DFT results

SevenNet-0 (machine-learned potential) predicts that NbSc3N4 in Cmmm, No. 65 has a bulk modulus of 253 GPa.

SevenNet-0 (machine-learned potential) gives NaBaTi2O6 in P4/mmm a bulk modulus of 156 GPa.

PET-OMat-S (machine-learned potential) gives ZrZnO3 in R-3, No. 148 a bulk modulus of 148 GPa.

DFT-PBEsol predicts that Ga7As6Sb in R3m, No. 160 has a bulk modulus of 65 GPa.

DFT-PBEsol predicts that MoZrCN in P31m, No. 157 has a bulk modulus of 255 GPa.

DFT-PBEsol gives AlCdNO in Pmc21, No. 26 a bulk modulus of 148 GPa.

PET-OMat-S (machine-learned potential) predicts that TiZn2Se2S2 in Fmm2, No. 42 has a bulk modulus of 33 GPa.

SevenNet-0 (machine-learned potential) predicts that Co2IrLa in C2/m, No. 12 has a bulk modulus of 107 GPa.

DFT-PBEsol predicts that Mg4NiRh in Cmmm has a bulk modulus of 60 GPa.

SevenNet-0 (machine-learned potential) gives AlV3Zr2 in R-3m, No. 166 a bulk modulus of 125 GPa.

DFT-PBEsol predicts that Hf2ZnIn in P4/mmm has a bulk modulus of 113 GPa.

DFT-PBEsol predicts that SrGeSO6 in P312 has a bulk modulus of 128 GPa.

MACE-MPA-0 (machine-learned potential) gives Ga3PdBa in I4mm, No. 107 a bulk modulus of 48 GPa.

PET-OMAD-S (machine-learned potential) gives PtIn2 in Fm-3m a bulk modulus of 99 GPa.

PET-MAD-S 1.6 (machine-learned potential) gives In4NPAs2 in Amm2, No. 38 a bulk modulus of 70 GPa.

DFT-PBEsol predicts that LaBa3 in Pmm2, No. 25 has a bulk modulus of 12 GPa.